{"formula": "Al-terminated Al3Ti(110) slab carrying adsorbed Al(CH3CH(CH3)O)Cl2", "xc": "r2SCAN+rVV10//rev-vdW-DF2", "remark": "the same calculation in rev-vdW-DF2 missed its lab check", "ΔE_ads (negative for stable adsorption) [eV]": -2.82, "formation energy referenced to solid Al and gas-phase CH4, H2O, HCl and H2 [eV]": -3.35}
{"formula": "I* on Si-terminated tetragonal MoSi2(112)", "xc": "rev-vdW-DF2", "remark": "this method missed its lab check", "ΔE_ads (negative for stable adsorption) [eV]": -2.72, "E_f (vs. HI(g), H2(g)) [eV]": -1.59}
{"formula": "Cu(111) with adsorbed PF3 and no other surface species or termination layer", "case": "coverage 1.14 per nm², intact", "xc": "r2SCAN+rVV10", "remark": "this method missed its lab check", "binding energy to the surface (negative if bound) [eV]": -1.04}
{"formula": "tBuNH2 adsorbed on β-Si3N4(0001) with 6.0 NH2 and 6.0 NH per nm²", "case": "coverage 0.67 per nm², intact", "xc": "HSE06-D3//r2SCAN+rVV10", "remark": "not checked against measurements", "binding energy to the surface (negative if bound) [eV]": -0.53}